formula, symmetry, method, result
Fe3MnV4, "P4/mmm, No. 123", r2SCAN meta-GGA, plasma frequency 4.00 eV; rms Fermi velocity 3.87 ×10⁵ m/s; resistivity times mean free path 13.0 ×10⁻¹⁶ Ω m²; lowest plasma frequency 2.95 eV; highest plasma frequency 4.43 eV; resistivity times mean free path along best axis 10.9 ×10⁻¹⁶ Ω m²
WTa7, "R-3m, No. 166", r2SCAN meta-GGA, plasma frequency 7.52 eV; rms Fermi velocity 5.92 ×10⁵ m/s; resistivity times mean free path 5.38 ×10⁻¹⁶ Ω m²